Al4SnSiO10 [Amm2] by PBEsol => ΔE_mix vs. Cmcm Al2SiO5 and Cmcm Al2SnO5 15.16 meV/atom